First-principles data

| Compound | Case | Functional | Remark | Result |
|---|---|---|---|---|
| amorphous Ga2O3 | Ga atom (bonded to 4 O; to 5 O without the defect; 2.21 Å from the defect) at an O vacancy holding one H (charge -1; as H on metal; the missing O was bonded to 3 Ga; nearest metals Ga at 1.9 Å, Ga at 2.0 Å, Ga at 2.2 Å, Ga at 3.0 Å and Ga at 3.2 Å) | LAK on r²SCAN geometries | such values missed their lab check; a learned potential made the glass; metals trap two of the electrons | nuclear quadrupole coupling constant C_Q of ⁷¹Ga 24.2 MHz |
| Ga-Zn-O in the amorphous phase (Ga:Zn at. ratio 5:1) | Ga atom (bonded to 5 O; 3.80 Å from the defect) at interstitial H (charge +1; as a hydroxyl; nearest metals Ga at 2.4 Å, Ga at 2.4 Å, Ga at 2.8 Å, Ga at 3.0 Å and Ga at 3.1 Å) | r2SCAN | such values missed their lab check; a learned potential made the glass | nuclear quadrupole coupling constant C_Q of ⁷¹Ga -15.8 MHz; asymmetry parameter η of the electric field gradient tensor 0.53 |
| In-Ga-O in the amorphous phase (In:Ga at. ratio 1:5) | Ga atom (bonded to 4 O; 3.22 Å from the defect) at an O vacancy (charge +2; the missing O was bonded to 3 Ga; nearest metals Ga at 2.2 Å, Ga at 2.6 Å, Ga at 2.9 Å, Ga at 3.1 Å and Ga at 3.1 Å) | r2SCAN | such values missed their lab check; a learned potential made the glass | nuclear quadrupole coupling constant C_Q of ⁷¹Ga 15.6 MHz; asymmetry parameter η of the electric field gradient tensor 0.51 |